First-principles data

crystal	symmetry	theory	formation energy [eV per atom]
Au3Li2NaC6	R32	PET-OMAD-S (machine-learned potential)	0.33